Ga3B5N7As [R3m, #160]; r2SCAN+D3(BJ); formation enthalpy: -0.61 eV per atom
La2Ni4GeSb3 [P-4m2, #115]; MS0; DOS within ~0.4 eV of EF: 0.508 states/eV per atom